Simulation summary

crystal	space group	system	theory	surface energy σ [J m-2]
LiScRh4Ga2	R-3m, rhombohedral	(11-20) surface	DFT-r2SCAN	1.71